| compound | space group | system | functional | result |
|---|---|---|---|---|
| Fe3Pd4Ni | I4/mmm | - | BEEF-vdW | N(E) within ~0.4 eV of EF 0.853 states/eV per atom; spin polarisation of the electronic states near the Fermi level -64.08 %; highest spin moment of any atom 3.109 μB |
| antifluorite lithium oxide | - | - | DFT-PBEsol | computed direct band gap 5.345 eV |
| Au12In3Sb | Fmm2 | - | PET-OMat-S (machine-learned potential) | Debye temperature derived from elastic moduli 116.2 K |
| L21 InNi2U (110) | - | 4.5 Å slab | PBEsol+SOC | surface energy 1.49 J/m² |
| Rh8Cu | I4/mmm | (110) surface, 5.6 Å film | DFT-r2SCAN | N(E) within ~0.2 eV of EF 1.270 states/eV per atom |
| ZrMgLi2Se4 | P2/m | - | DFT-PBEsol | average distance between Se and its 6 nearest neighbours 2.715 Å |
| HfCa6Se5S3 | Fmm2 | - | DFT-r2SCAN | average distance between Se and its 5 nearest neighbours 2.894 Å |
| CrLiRb2Br6 (10-10) | P-3m1 | 6.3 Å slab | DFT-r2SCAN | E_vac − E_CBM 3.77 eV |